Q: What does r2SCAN+rVV10 give for a single Mn atom adsorbed on Pt(111) at a biaxial strain of −1.5%?
A: The nearest-neighbor Pt distance at the lowest-energy site is 2.51 Å, the adatom height at the lowest-energy site, relative to the outermost atom of the clean surface is 1.97 Å, the QTAIM (Bader) charge at the minimum-energy site is 0.94 e, the absolute Hirshfeld spin moment of the adatom at its most stable site is 4.61 μB and the energy in the hcp hollow less that in the fcc hollow is -0.012 eV.